Simulation summary

AlInSc, (11-20) thin film, about 14 Å thick, with Mg for the outermost Al / DFT-HSE06 / work function Φ 4.2 eV
GeHf2Sb (R3m, No. 160), Ga_Sb defect, 1 in 13 / DFT-r2SCAN / substitutional energy 1.6 eV
Hf3ZrSe4Te4 (P3m1), As substituting for Te (site 2 of 4), 1 in 12 / r²SCAN+D3(BJ) / unit-cell parameter a 3.836 Å / c lattice constant 26.05 Å / mean distance between the dopant and its 3 nearest neighbours 2.629 Å / lattice volume change on a per-atom basis -0.829 %
AlPdTiZn (1 1 0) surface (F-43m, No. 216), 4.4 Å film / MS-PBEl / density of electronic states g(E) within roughly 0.2 eV on either side of the Fermi level 1.003 states/eV per atom
Ag2S3Sb (1 0 0) surface (Imm2, No. 44), 9.2 Å film / r²SCAN+SOC (remark: doubtful: it includes the strain energy of another functional's geometry) / specific surface energy 0.2 J m⁻²
Al2RhW (Cmmm, No. 65) / DFT-HSE06 / cell volume per atom 14 Å3/atom
CoSiZr (Pnma, No. 62), Hf_Zr defect, 1 in 8 / HSE12s / density of electronic states g(E) within roughly 0.4 eV on either side of the Fermi level 0.442 states/eV per atom
AlN (P42/mnm, No. 136) / GW (G0W0 from PBEsol) / calculated largest Eg near the Fermi energy 5.305 eV / calculated HOMO-LUMO energy gap ΔEHL 5.305 eV; vs experiment: AlN (phase not stated): band gap 6.28 eV (5 K, direct, optical absorption)
PtZn4Ag4 (Cm) / r²SCAN+D3(BJ)+SOC (remark: doubtful: it includes the strain energy of another functional's geometry) / alloy formation enthalpy from the I4/mmm parent compounds PtZn8 and PtAg8 -28.98 meV per atom
ordered Ta0.1Nb0.9 (1 1 0) surface (P4/mmm, No. 123), 6.9 Å film / MACE-MPA-0 (machine-learned potential) / specific surface energy 2.0 J m⁻²
RuV7 (1 0 0) surface (I4/mmm, No. 139), 8.4 Å film / PET-OMat-S (machine-learned potential) / specific surface energy 2.6 J m⁻²
C4OTi5 (0 0 1) surface (Immm, No. 71), 15.2 Å film / HSEsol / calculated band gap Eg 0.0 eV
hcp Al (P63/mmc), (10-11) surface, 19.6 Å film / EAM (force field) / specific surface energy 0.9 J m⁻²; vs experiment: Al (Fm-3m): mean surface energy 0.98 J/m² (solid-vapor surface)
cubic Ge2In2O7, W_Ge defect, 1 in 8 / DFT-r2SCAN / unit-cell parameter a 9.818 Å / mean distance between the dopant and its 6 nearest neighbours 1.958 Å / lattice volume change on a per-atom basis 2.492 %
Cu3Pt2 (P4/mmm, No. 123) / PET-OMat-S (machine-learned potential) / bulk modulus B 177 GPa
Ge2TaV2Zr (P4mm, No. 99), Ti_Zr defect, 1 in 4 / rev-vdW-DF2 (remark: doubtful: it includes the strain energy of another functional's geometry) / substitutional energy 0.3 eV
Ag2Au6Ge (0 1 0) surface (Cmmm, No. 65), 14.1 Å film / EV93 / work function Φ 4.2 eV
post-perovskite GeMgO3 (1 1 0) surface, 10.8 Å film / DFT-PBEsol / specific surface energy 1.6 J m⁻²
CaIr2B2 (Fddd), (010) surface, 6.9 Å film / DFT-PBEsol / density of electronic states g(E) within roughly 0.2 eV on either side of the Fermi level 0.425 states/eV per atom
Cd2HfTiO6 (R3) / WC / calculated band gap Eg 2.9 eV
RuTiV (I4mm, No. 107), Hf_Ti defect, 1 in 9 / DFT-PBEsol / density of electronic states g(E) within roughly 0.4 eV on either side of the Fermi level 0.541 states/eV per atom
LiO6Sr3Ta (R-3c, No. 167), Va_Sr^0 defect, 44-atom cell, from the pure elements / DFT-r2SCAN (remark: doubtful: it includes the strain energy of another functional's geometry) / defect formation energy 9.2 eV
Ta3Nb2VC6 (C2/m), neutral C vacancy (site 2 of 2), 36-atom cell, from the pure elements / DFT-r2SCAN / defect formation energy 0.5 eV
Hf4MgS8 (C2/m, No. 12), N_S defect (site 2 of 3), 1 in 16 / OFR2 / density of electronic states g(E) within roughly 0.4 eV on either side of the Fermi level 0.314 states/eV per atom